{"compound": "pre-perovskite PTO", "space_group": "I4/m", "method": "DFT-PBE", "magnetization M [Bohr magnetons per atom]": 0.00}
{"compound": "FeCrO3", "space_group": "R3c", "method": "PBE+U", "formation enthalpy [eV/atom]": -1.99}